compound  case  functional  remark  Et − Ev (+4/+3), a-InGaZnO4 [eV]
N-decorated O vacancy near the interface of amorphous SiO2 on amorphous InGaZnO4  1.2 Å from interface 2 on the amorphous InGaZnO4 side  HISS  one site in one model; one charge is only metastable; the defect moves or rebonds away from this site; includes a wider rearrangement of the stack; an unsure charge correction; its depth differs with its charge; the same calculation in HSE06 missed its lab check  5.67